Computed values

## tetragonal Al<sub>4</sub>Sr (I4/mmm, tetragonal), substitutional In on the Al site (4-fold site), substituted fraction x = 1/20
PBEsol results
ΔE<sub>sub</sub>: 0.00 eV

## trigonal WNbSe<sub>3</sub>Te (P3m1, trigonal), substitutional vanadium on the Nb site, substituted fraction x = 1/4
PET-OMat-S (machine-learned potential) results
remark: doubtful: it includes the strain energy of another functional's geometry
ΔE<sub>sub</sub>: 0.30 eV

## 2H-WSSe, substitutional Sb on the Se site, substituted fraction x = 1/8
PBEsol results
remark: doubtful: it includes the strain energy of another functional's geometry
ΔE<sub>sub</sub>: 2.31 eV

## Li4Zn4AsP3 (P-43m), Sn substituting for As, 1 in 4
PBEsol+D3 results
remark: doubtful
ΔE<sub>sub</sub>: 2.17 eV

## pyrite-type silicon diphosphide, substitutional Sb on the Si site, substituted fraction x = 1/8
LDA results
ΔE<sub>sub</sub>: 1.69 eV

## monoclinic ZrSi<sub>3</sub>O<sub>8</sub> (C2, monoclinic), substitutional N on the O site (site 2 of 4), substituted fraction x = 1/16
PBE results
remark: doubtful: it includes the strain energy of another functional's geometry
ΔE<sub>sub</sub>: 4.85 eV

## orthorhombic HfAl<sub>2</sub>MgO<sub>6</sub> (Imm2, orthorhombic), substitutional Bi on the Mg site, substituted fraction x = 1/4
PBE results
ΔE<sub>sub</sub>: 5.79 eV

## CsCl-type RuSi (Pm-3m), Sn substituting for Si, 1 in 16
PBE results
ΔE<sub>sub</sub>: 2.21 eV

## IrCoCu2Al4 (Cmm2), Ni substituting for Co, 1 in 4
MACE-MPA-0 (machine-learned potential) results
ΔE<sub>sub</sub>: -0.08 eV

## tetragonal ordered Ge<sub>0.5</sub>Si<sub>0.5</sub>O<sub>2</sub> (P-42<sub>1</sub>m, tetragonal), substitutional Al on the Si site, substituted fraction x = 1/4
PET-OMat-S (machine-learned potential) results
ΔE<sub>sub</sub>: 0.88 eV

## monoclinic zirconium trialuminide (C2/m, monoclinic), substitutional Hf on the Zr site, substituted fraction x = 1/8
r2SCAN results
ΔE<sub>sub</sub>: 0.38 eV

## orthorhombic Pb<sub>4</sub>SSe<sub>2</sub>Te (Pmmm, orthorhombic), substitutional P on the S site, substituted fraction x = 1/4
r2SCAN results
remark: doubtful
ΔE<sub>sub</sub>: 1.89 eV

## trigonal Al<sub>5</sub>GaN<sub>6</sub> (P31m, trigonal), substitutional As on the N site (site 1 of 3), substituted fraction x = 1/18
PBE results
ΔE<sub>sub</sub>: 4.68 eV

## InGa2N3 (P3m1), Sb substituting for In (site 2 of 2), 1 in 6
LDA results
remark: doubtful: it includes the strain energy of another functional's geometry
ΔE<sub>sub</sub>: 1.82 eV

## trigonal Ga<sub>3</sub>AsSb<sub>2</sub> (P3m1, trigonal), substitutional Mg on the Ga site (next to 1 As and 3 Sb), substituted fraction x = 1/12
PET-OMAD-S (machine-learned potential) results
ΔE<sub>sub</sub>: 0.43 eV

## tetragonal vanadium(II) fluoride (P4<sub>2</sub>/mnm, tetragonal), substitutional C on the F site, biaxial ε<sub>∥</sub> = +0.5% on (001), doping level 1/16
PW91 results
remark: doubtful: it includes the strain energy of another functional's geometry
ΔE<sub>sub</sub>: 5.18 eV

## tetragonal iron thioindate (I4<sub>1</sub>/amd, tetragonal), substitutional Se on the S site, substituted fraction x = 1/16
PET-OMat-S (machine-learned potential) results
ΔE<sub>sub</sub>: 0.22 eV

## tetragonal MoReO<sub>6</sub> (P4mm, tetragonal), substitutional Nb on the Mo site, substituted fraction x = 1/4
r2SCAN results
ΔE<sub>sub</sub>: -2.14 eV

## monoclinic CdBa<sub>3</sub>F<sub>8</sub> (Pm, monoclinic), substitutional Lu on the Ba site (site 1 of 3), substituted fraction x = 1/6
SevenNet-l3i5 (machine-learned potential) results
ΔE<sub>sub</sub>: -1.03 eV

## trigonal Al<sub>2</sub>NP (P3m1, trigonal), substitutional O on the N site, substituted fraction x = 1/9
MACE-MPA-0 (machine-learned potential) results
ΔE<sub>sub</sub>: -2.06 eV

## monoclinic MoWS<sub>3</sub>Se (Cm, monoclinic), substitutional Fe on the Mo site (next to 5 S and 1 Se), substituted fraction x = 1/4
PET-OMat-S (machine-learned potential) results
remark: doubtful: it includes the strain energy of another functional's geometry
ΔE<sub>sub</sub>: 2.40 eV

## rhombohedral Al<sub>2</sub>InSc<sub>2</sub>N<sub>5</sub> (R-3m, rhombohedral), substitutional Ga on the Al site, substituted fraction x = 1/8
MACE-MPA-0 (machine-learned potential) results
ΔE<sub>sub</sub>: 2.20 eV

## trigonal MoWTaN<sub>3</sub> (P3m1, trigonal), substitutional Zr on the W site, substituted fraction x = 1/4
PET-MAD-S 1.6 (machine-learned potential) results
ΔE<sub>sub</sub>: -3.60 eV

## monoclinic silver diphosphide (P2<sub>1</sub>/c, monoclinic), substitutional Sn on the P site (5-fold site), substituted fraction x = 1/16
PBEsol results
ΔE<sub>sub</sub>: 0.74 eV

## hexagonal close-packed iridium, substitutional Au, substituted fraction x = 1/36
PET-OMat-S (machine-learned potential) results
ΔE<sub>sub</sub>: 1.25 eV

## hexagonal ordered Ta<sub>0.5</sub>Nb<sub>0.5</sub>C (P-6m2, hexagonal), substitutional Mo on the Nb site, substituted fraction x = 1/9
LDA results
ΔE<sub>sub</sub>: 0.04 eV

## orthorhombic Al<sub>6</sub>NbTi (Cmmm, orthorhombic), substitutional Mo on the Nb site, substituted fraction x = 1/4
PBE results
remark: doubtful: it includes the strain energy of another functional's geometry
ΔE<sub>sub</sub>: 0.37 eV

## cubic ZrSrBaGeO<sub>6</sub> (F-43m, cubic), substitutional La on the Ba site, substituted fraction x = 1/4
LDA results
remark: doubtful: it includes the strain energy of another functional's geometry
ΔE<sub>sub</sub>: 0.84 eV

## trigonal In<sub>2</sub>Al<sub>3</sub>GaN<sub>6</sub> (P3m1, trigonal), substitutional Zn on the Ga site, substituted fraction x = 1/4
PBEsol+D3(BJ) results
remark: doubtful: it includes the strain energy of another functional's geometry
ΔE<sub>sub</sub>: 2.18 eV

## AlVC2 (P3m1), Ti substituting for V (5-fold site), under +2% of biaxial strain in the (0001) plane (on the ordered crystal's own axes), 1 in 8
SevenNet-0 (machine-learned potential) results
ΔE<sub>sub</sub>: -0.76 eV

## cubic double perovskite AgBa<sub>2</sub>O<sub>6</sub>I, substitutional Cl on the I site, substituted fraction x = 1/4
SevenNet-l3i5 (machine-learned potential) results
ΔE<sub>sub</sub>: 5.87 eV

## trigonal CuAl<sub>2</sub> (P-3m1, trigonal), substitutional Ag on the Cu site, substituted fraction x = 1/9
r2SCAN results
ΔE<sub>sub</sub>: 0.39 eV